Simulation summary

Task: estimate the transition-state theory on optB88-vdW//r2SCAN+rVV10 result for the reaction Hf(NMe2)4 → C8H23HfN4* + H* (by C-H scission; Hf(NMe2)4 = tetrakis(dimethylamido)hafnium) at a full inhibitor layer of benzotriazole (bound by benzotriazole → C6H5N3*; 1.9 per nm²) on clean Ru(0001) (1.57 nm² cell, gas at 10 Pa) (remark: not checked against measurements; assumes that the H is carried off; with estimated vibrations).
Answer: lg(r_net / s⁻¹) per site, competing pathways excluded, T = 150 °C 1.1, lg(r_net / s⁻¹) per site, competing pathways excluded, T = 250 °C -0.4 and lg(r_net / s⁻¹) per site, competing pathways excluded, T = 350 °C -1.4

Task: estimate the transition-state theory on rev-vdW-DF2//r2SCAN+rVV10 result for the reaction MoCl5 → MoCl4* + Cl* at a full inhibitor layer of (dimethylamino)trimethylsilane (bound by SiMe3(NMe2) → SiC5H14N* + ½ H2; 2.0 per nm²), less one molecule per cell, on bare Co(0001) (1.47 nm² cell, gas at 10 Pa) (remark: not checked against measurements; the product can fall back, so it assumes a further step that takes 1 s; with estimated vibrations).
Answer: lg(r_net / s⁻¹) per site, competing pathways excluded, T = 250 °C -1.6, lg(r_net / s⁻¹) per site, competing pathways excluded, T = 400 °C -1.2 and lg(r_net / s⁻¹) per site, competing pathways excluded, T = 550 °C -1.0

Q: What does transition-state theory on r2SCAN+rVV10 give for the reaction O-H* + LaCp3 → O-La(C5H5)2* + CpH (LaCp3 = tris(cyclopentadienyl)lanthanum) on amorphous SiO2 with 4.1 OH per nm² (1.45 nm² cell, gas at 10 Pa) (remark: this method missed its lab check on sticking probabilities; one patch of a glass that a learned potential made; the slab has a lower form)?
A: The lg(r_net / s⁻¹) per site, competing pathways excluded, T = 150 °C is 4.1, the lg(r_net / s⁻¹) per site, competing pathways excluded, T = 250 °C is 4.1, the lg(r_net / s⁻¹) per site, competing pathways excluded, T = 350 °C is 4.1 and the lg(r_net / s⁻¹) per site, competing pathways excluded, T = 450 °C is 4.0.

Task: estimate the transition-state theory on r2SCAN+rVV10 result for the reaction MoCl5 → MoCl4* + Cl* at a full inhibitor layer of 3-hexyne (bound by hexyne → C6H9* + ½ H2; 3.3 per nm²) on bare Mo(110) (1.54 nm² cell, gas at 10 Pa) (remark: not checked against measurements; a product has no bond to the surface, and might desorb; each molecule is taken to wait as the bound ion; from a constrained structure, not a true saddle; the adsorbed precursor is ionized, so this holds only at about one per cell; the product can fall back, so it assumes a further step that takes 1 s; the top may be a constrained point on the way into the layer; with estimated vibrations).
Answer: lg(r_net / s⁻¹) per site, competing pathways excluded, T = 250 °C 3.9, lg(r_net / s⁻¹) per site, competing pathways excluded, T = 400 °C 1.7 and lg(r_net / s⁻¹) per site, competing pathways excluded, T = 550 °C -1.2

Q: What does transition-state theory on rev-vdW-DF2//r2SCAN+rVV10 give for the reaction O-H* + MoCl5 → O-MoCl4* + HCl at a full inhibitor layer of trichloro(propyl)silane (bound by Si(nPr)Cl3 + H* → SiC3H7Cl2* + HCl; 2.7 per nm²) on non-crystalline Al2O3 with 7.2 surface OH groups per square nanometer (1.11 nm² cell, gas at 10 Pa) (remark: not checked against measurements; one patch of a glass that a learned potential made; the slab has a lower form; with estimated vibrations)?
A: The lg(r_net / s⁻¹) per site, competing pathways excluded, T = 250 °C is -7.5, the lg(r_net / s⁻¹) per site, competing pathways excluded, T = 400 °C is -6.1 and the lg(r_net / s⁻¹) per site, competing pathways excluded, T = 550 °C is -5.1.

Q: What does transition-state theory on optB88-vdW//r2SCAN+rVV10 give for the reaction Mo(CO)6 → MoC6O6(NH2)* (in which the surface's Si-N bond parts, with what it took from the surface in brackets) at a full inhibitor layer of benzenethiol (bound by PhSH + NH2* → C6H5S* + NH3; 3.4 per nm²) on a-Si3N4 with 4.3 NH2/nm² and 4.3 NH/nm² (1.16 nm² cell, gas at 10 Pa) (remark: not checked against measurements; its edge-sharing tetrahedra may be unusually reactive; one patch of a glass that a learned potential made; the slab has a lower form; with estimated vibrations)?
A: The lg(r_net / s⁻¹) per site, competing pathways excluded, T = 150 °C is -29.8, the lg(r_net / s⁻¹) per site, competing pathways excluded, T = 250 °C is -24.2 and the lg(r_net / s⁻¹) per site, competing pathways excluded, T = 350 °C is -20.4.

Q: What does transition-state theory on rev-vdW-DF2//r2SCAN+rVV10 give for the reaction Ru(dmpd)2 → C14H21Ru* + H* (by C-H scission; Ru(dmpd)2 = bis(2,4-dimethylpentadienyl)ruthenium) on bare TiSi2(001) in the C54 phase (1.57 nm² cell, gas at 10 Pa) (remark: this method missed its lab check on sticking probabilities; a higher saddle may lie on the way; assumes that the H is carried off; crowded by its periodic images; includes a rearrangement of the surface; other bonds change too; the adsorbed molecule has a nearly broken bond; the slab has a lower form)?
A: The lg(r_net / s⁻¹) per site, competing pathways excluded, T = 150 °C is -0.1, the lg(r_net / s⁻¹) per site, competing pathways excluded, T = 250 °C is 2.1, the lg(r_net / s⁻¹) per site, competing pathways excluded, T = 350 °C is 3.5 and the lg(r_net / s⁻¹) per site, competing pathways excluded, T = 450 °C is 4.0.

Q: What does transition-state theory on HSE06-D3(BJ)//r2SCAN+rVV10 give for the reaction C2H5O* + H* → EtOH at a full inhibitor layer of ethanol (bound by EtOH + OH* → C2H5O* + H2O; 5.9 per nm²) on non-crystalline HfO2 with 6.7 surface OH groups per square nanometer (1.19 nm² cell) (remark: r2SCAN+rVV10 missed its lab check on layers' densities and losses; one patch of a glass that a learned potential made; the loss may only thin the layer)?
A: The lg(r_net / s⁻¹) per site, competing pathways excluded, T = 150 °C is 6.2, the lg(r_net / s⁻¹) per site, competing pathways excluded, T = 250 °C is 8.4, the lg(r_net / s⁻¹) per site, competing pathways excluded, T = 350 °C is 9.5 and the lg(r_net / s⁻¹) per site, competing pathways excluded, T = 450 °C is 10.2.

Q: What does transition-state theory on HSE06-D3(BJ)//r2SCAN+rVV10 give for the reaction O-H* + MoO2Cl2 → O-MoO2Cl* + HCl at a full inhibitor layer of butanethiol (bound by BuSH + OH* → C4H9S* + H2O; 4.1 per nm²), less one molecule per cell, on W native oxide, modeled as a-WO3 with 4.1 OH/nm² (1.46 nm² cell, gas at 10 Pa) (remark: not checked against measurements; one patch of a glass that a learned potential made; with estimated vibrations)?
A: The lg(r_net / s⁻¹) per site, competing pathways excluded, T = 250 °C is -2.6, the lg(r_net / s⁻¹) per site, competing pathways excluded, T = 400 °C is -2.2 and the lg(r_net / s⁻¹) per site, competing pathways excluded, T = 550 °C is -2.0.

Task: estimate the transition-state theory on optB88-vdW//r2SCAN+rVV10 result for the reaction Ru(EtCp)2 → C14H17Ru* + H* (by C-H scission, on the surface's metal atoms; Ru(EtCp)2 = bis(ethylcyclopentadienyl)ruthenium) at a full inhibitor layer of pivalic acid (bound by tBuCOOH → C5H9O2* + ½ H2; 3.9 per nm²) on bare TiN(100) slab (1.78 nm² cell, gas at 10 Pa) (remark: not checked against measurements; from a constrained structure, not a true saddle; its electronic state is in doubt; the final products' energy is unknown; the reference layer relaxed to a lower form; with estimated vibrations).
Answer: lg(r_net / s⁻¹) per site, competing pathways excluded, T = 150 °C -28.8, lg(r_net / s⁻¹) per site, competing pathways excluded, T = 250 °C -23.5 and lg(r_net / s⁻¹) per site, competing pathways excluded, T = 350 °C -19.8

Q: What does transition-state theory on optB88-vdW//r2SCAN+rVV10 give for the reaction [S]* + HfI4 → I* + [S]HfI3* at a full inhibitor layer of butanethiol (bound by BuSH → C4H9* + S* + ½ H2; 2.7 per nm²) on clean W(110) (1.48 nm² cell, gas at 10 Pa) (remark: not checked against measurements; the product can fall back, so it assumes a further step that takes 1 s; with estimated vibrations)?
A: The lg(r_net / s⁻¹) per site, competing pathways excluded, T = 150 °C is -4.9, the lg(r_net / s⁻¹) per site, competing pathways excluded, T = 250 °C is -6.7 and the lg(r_net / s⁻¹) per site, competing pathways excluded, T = 350 °C is -7.9.

Task: estimate the transition-state theory on r2SCAN+rVV10 result for the reaction BuSH → C4H9S* + H* (by C-H scission; BuSH = butanethiol) on clean Pt(111) (1.07 nm² cell, gas at 10 Pa) (remark: this method missed its lab check on sticking probabilities; assumes that the H is carried off; its electronic state is in doubt; with estimated vibrations).
Answer: lg(r_net / s⁻¹) per site, competing pathways excluded, T = 150 °C 3.3, lg(r_net / s⁻¹) per site, competing pathways excluded, T = 250 °C 4.3, lg(r_net / s⁻¹) per site, competing pathways excluded, T = 350 °C 4.3 and lg(r_net / s⁻¹) per site, competing pathways excluded, T = 450 °C 4.3

Task: estimate the transition-state theory on rev-vdW-DF2//r2SCAN+rVV10 result for the reaction AlMe3 → AlMe2* + Me* (AlMe3 = trimethylaluminium) at a full inhibitor layer of butanethiol (bound by BuSH → C4H9S* + ½ H2; 6.1 per nm²), less one molecule per cell, on clean Cu(111) (1.48 nm² cell, gas at 10 Pa) (remark: not checked against measurements; from a constrained structure, not a true saddle; the product can fall back, so it assumes a further step that takes 1 s; the top may be a constrained point on the way into the layer; with estimated vibrations).
Answer: lg(r_net / s⁻¹) per site, competing pathways excluded, T = 150 °C -14.2, lg(r_net / s⁻¹) per site, competing pathways excluded, T = 250 °C -13.9 and lg(r_net / s⁻¹) per site, competing pathways excluded, T = 350 °C -13.7

Task: estimate the transition-state theory on HSE06-D3(BJ)//r2SCAN+rVV10 result for the reaction Ru(tmm)(CO)3 → Ru(tmm)(CO)2* + CO (Ru(tmm)(CO)3 = tricarbonyl(trimethylenemethane)ruthenium) on amorphous InGaZnO4 with 6.9 OH per nm² (1.16 nm² cell, gas at 10 Pa) (remark: r2SCAN+rVV10 missed its lab check on sticking probabilities; one patch of a glass that a learned potential made; the slab has a lower form; with estimated vibrations).
Answer: lg(r_net / s⁻¹) per site, competing pathways excluded, T = 150 °C -9.9, lg(r_net / s⁻¹) per site, competing pathways excluded, T = 250 °C -8.1, lg(r_net / s⁻¹) per site, competing pathways excluded, T = 350 °C -6.9 and lg(r_net / s⁻¹) per site, competing pathways excluded, T = 450 °C -6.0

Task: estimate the transition-state theory on HSE06-D3(BJ)//r2SCAN+rVV10 result for the reaction MoF6 → MoF5* + F* on non-crystalline TiO2 with 4.1 surface OH groups per square nanometer (1.46 nm² cell, gas at 10 Pa) (remark: r2SCAN+rVV10 missed its lab check on sticking probabilities; a lower path may exist; one patch of a glass that a learned potential made; the product can fall back, so it assumes a further step that takes 1 s).
Answer: lg(r_net / s⁻¹) per site, competing pathways excluded, T = 150 °C 3.6, lg(r_net / s⁻¹) per site, competing pathways excluded, T = 250 °C 0.7, lg(r_net / s⁻¹) per site, competing pathways excluded, T = 350 °C -1.4 and lg(r_net / s⁻¹) per site, competing pathways excluded, T = 450 °C -2.9